First-principles data

| compound | case | method | remark | result |
|---|---|---|---|---|
| gaseous AlMe2(CH2tBu) | name: dimethyl(neopentyl)aluminium | binary-encounter-Bethe (BEB) theory on Hartree-Fock orbitals with an ωB97M-V threshold | this method missed its lab check | maximum total electron-impact ionization cross section 22.4 Å² |
| gaseous ScH2(OH) | name: dihydrido(hydroxo)scandium | binary-encounter-Bethe (BEB) theory on G0W0 levels//ωB97X-D3(BJ) | not checked against measurements | maximum total electron-impact ionization cross section 7.14 Å²; position of the maximum in the electron ionisation cross-section 71 eV |